Zr2HfGeO8 [No. 2] (superlattice with a 2 + 2 repeat) was studied in r2SCAN, where its average distance from Hf to its 4 nearest neighbors equals 1.980 Å.